First-principles data

Formula & Symmetry & System & Theory & Theoretical VBM–CBM gap [eV] \\
\hline
Cs$_{2}$AsF$_{5}$ & No. 107 & (100) surface plane, 16.5 Å thick film & HSE06 & 5.83 \\
Nb$_{2}$Sn$_{3}$ & No. 64 & (001) surface plane, 14.2 Å thick film & rev-vdW-DF2 & 0.00 \\
Pb$_{2}$SnS$_{3}$ & No. 59 & (001) surface plane, 11.8 Å thick film & HSEsol & 1.39 \\
TaW$_{3}$ & No. 71 & (010) surface plane, 4.5 Å thick film & optB86b-vdW & 0.00 \\
Ag₂AlTe₄Zn & No. 5 & - & LDA & 0.00 \\
Mn$_{2}$Fe & No. 12 & (100) surface plane, 17.3 Å thick film & HISS & 0.00 \\
Sn$_{2}$SiGeTe$_{6}$ & No. 157 & - & HSE06 & 0.00 \\
Hf$_{3}$S$_{4}$Te$_{2}$ & No. 12 & - & HSE06+D3(BJ) & 0.00 \\
Cs$_{2}$PbF$_{6}$ & No. 164 & (11$\bar{2}$0) surface plane, 9.6 Å thick film & HSEsol & 5.56 \\
Ga3AlBAs5 & Imm2 & (100) surface, 7.7 Å film & sX-LDA & 0.79 \\
V4AgTe8 & F-43m & (001) surface, 16.3 Å film & PBEsol & 0.00 \\
AuSbTe & C2/c & (110) surface, 4.2 Å film & HSE06 & 1.10 \\